trigonal HfNi3Zn2(10-10) surface in P-3m1, 7.2 Å film; DFT-PBEsol; vacuum work function 4.05 eV
orthorhombic Mn5Ge(100) surface in Cmmm, 5.6 Å film; DFT-HSE06 (remark: doubtful); vacuum work function 4.11 eV
Hf4TiN5 in I4/m, (100) surface, 3.5 Å film; DFT-r2SCAN; vacuum work function 2.70 eV
Pt4Ag, thin film exposing the (101) face, about 10 Å thick ({531} on the underlying cubic axes); DFT (LDA); vacuum work function 5.54 eV
C14 TiZn2(10-10) surface in P6_3/mmc, 8.6 Å film; DFT-r2SCAN; vacuum work function 4.10 eV
SrFeRhAs2 in I-4m2, (100) surface, 7.9 Å film; DFT-r2SCAN; vacuum work function 3.82 eV
L12 CrPt3(111) surface, 8.9 Å film; AM05; vacuum work function 5.32 eV
cubic neptunium dodecaboride (NpB12) in Fm-3m, (001) surface plane, 11.1 Å film; DFT-r2SCAN; vacuum work function 5.04 eV
Cu2Al in Cmcm, (001) surface, 10.6 Å film; DFT-r2SCAN; vacuum work function 4.78 eV
Mg3Y4Bi in R-3m, (11-20) surface, 10.6 Å film; HSE12s; vacuum work function 3.63 eV
trigonal Y3ZnGa2(10-10) surface in P-3m1, 8.6 Å film; DFT (LDA); vacuum work function 3.60 eV
Cr4SnS8 in F-43m, (001) surface, 5.0 Å film; DFT (LDA); vacuum work function 5.22 eV